{"formula": "HfSnBr6", "sg": "R-3", "xc": "r2SCAN+rVV10", "density [g/cm³]": 5.15, "energy above competing phases [meV/atom]": 32, "cohesive energy [eV/atom]": 3.65}
{"formula": "TlAsSe2", "sg": "P21", "xc": "r2SCAN", "density [g/cm³]": 5.97, "energy above competing phases [meV/atom]": 35, "cohesive energy [eV/atom]": 2.77}
{"formula": "CsHf3Pd5", "sg": "Amm2", "xc": "r2SCAN+rVV10", "density [g/cm³]": 8.94, "energy above competing phases [meV/atom]": 172, "cohesive energy [eV/atom]": 5.32, "states at Fermi level [per eV per atom]": 0.74}
{"formula": "antimony orthophosphate", "sg": "P21/m", "xc": "r2SCAN", "density [g/cm³]": 4.29, "cohesive energy [eV/atom]": 4.91, "measured": "density = 4.45 g/cm³ (X-ray density)"}
{"formula": "NiAlSi", "sg": "F-43m", "xc": "r2SCAN", "density [g/cm³]": 4.59, "energy above competing phases [meV/atom]": -10, "cohesive energy [eV/atom]": 4.83, "states at Fermi level [per eV per atom]": 0.33}
{"formula": "Cs2Pt5GaP2", "sg": "P4/mmm", "xc": "r2SCAN+rVV10", "density [g/cm³]": 9.09, "cohesive energy [eV/atom]": 4.83, "states at Fermi level [per eV per atom]": 0.28}
{"formula": "Tb2ThAl6", "sg": "P-3m1", "xc": "r2SCAN", "density [g/cm³]": 6.34, "energy above competing phases [meV/atom]": 17, "states at Fermi level [per eV per atom]": 0.46}
{"formula": "Cd3BeTe4", "sg": "I-42m", "xc": "r2SCAN", "density [g/cm³]": 5.63, "energy above competing phases [meV/atom]": 19, "cohesive energy [eV/atom]": 2.54}
{"formula": "AgHg", "sg": "Pmma", "xc": "r2SCAN", "density [g/cm³]": 13.07, "energy above competing phases [meV/atom]": 50, "cohesive energy [eV/atom]": 1.61, "states at Fermi level [per eV per atom]": 0.31}
{"formula": "W2Os2Pt", "sg": "Cmcm", "xc": "PBEsol", "density [g/cm³]": 21.25, "states at Fermi level [per eV per atom]": 0.52}
{"formula": "SrGaSiH", "sg": "P3m1", "xc": "r2SCAN", "density [g/cm³]": 4.13, "energy above competing phases [meV/atom]": -18, "cohesive energy [eV/atom]": 3.42}
{"formula": "inverse perovskite Ba3PbO", "xc": "r2SCAN", "density [g/cm³]": 6.38, "energy above competing phases [meV/atom]": -55, "cohesive energy [eV/atom]": 3.96, "states at Fermi level [per eV per atom]": 0.02}
{"formula": "ordered Cs0.25K0.75Se", "sg": "C2", "xc": "r2SCAN+rVV10", "density [g/cm³]": 3.30, "energy above competing phases [meV/atom]": 40, "cohesive energy [eV/atom]": 2.88}
{"formula": "Bf-titanium monoboride", "case": "ISPIN = 1", "xc": "r2SCAN+rVV10", "density [g/cm³]": 4.63, "cohesive energy [eV/atom]": 6.51, "states at Fermi level [per eV per atom]": 0.46, "measured": "TiB (Pnma): density = 4.52 g/cm³, cohesive energy = 279 kcal/mol (298 K)"}
{"formula": "cubic SrTaO3", "xc": "r2SCAN", "density [g/cm³]": 8.02, "energy above competing phases [meV/atom]": 74, "cohesive energy [eV/atom]": 6.78, "states at Fermi level [per eV per atom]": 0.22}
{"formula": "CsMgBr3", "sg": "P63/mmc", "xc": "r2SCAN+rVV10", "density [g/cm³]": 4.14, "energy above competing phases [meV/atom]": -39, "cohesive energy [eV/atom]": 3.32}
{"formula": "lithium beryllium silicate", "sg": "I-4", "xc": "r2SCAN", "density [g/cm³]": 2.72, "cohesive energy [eV/atom]": 5.69, "measured": "Li2BeSiO4 (liberite, Pc): density = 2.69 g/cm³ (measured specific gravity)"}
{"formula": "ordered CuI0.5Cl0.5", "sg": "I-42d", "xc": "r2SCAN+rVV10", "density [g/cm³]": 5.32, "energy above competing phases [meV/atom]": 57, "cohesive energy [eV/atom]": 3.11}
{"formula": "Mo4CdB4", "sg": "P-4m2", "xc": "r2SCAN+rVV10", "density [g/cm³]": 8.73, "cohesive energy [eV/atom]": 6.04, "states at Fermi level [per eV per atom]": 0.291}
{"formula": "TaBeB", "sg": "P63/mmc", "xc": "r2SCAN", "density [g/cm³]": 11.26, "energy above competing phases [meV/atom]": 18, "cohesive energy [eV/atom]": 6.69, "states at Fermi level [per eV per atom]": 0.08}
{"formula": "LuBiCl6", "sg": "R-3", "xc": "r2SCAN+rVV10", "density [g/cm³]": 4.56, "energy above competing phases [meV/atom]": 20, "cohesive energy [eV/atom]": 3.78}
{"formula": "cubic perovskite potassium magnesium hydride", "xc": "r2SCAN", "density [g/cm³]": 1.73, "energy above competing phases [meV/atom]": -17, "cohesive energy [eV/atom]": 2.27}
{"formula": "Ca3Bi2Cl12", "sg": "P312", "xc": "r2SCAN+rVV10", "density [g/cm³]": 3.30, "energy above competing phases [meV/atom]": 32, "cohesive energy [eV/atom]": 3.65}
{"formula": "Mg2V2O7", "sg": "C2/m", "xc": "r2SCAN", "density [g/cm³]": 3.29, "energy above competing phases [meV/atom]": 14, "cohesive energy [eV/atom]": 5.74, "measured": "Mg2V2O7 (phase not stated): density = 3.1 g/cm³ (298 K)"}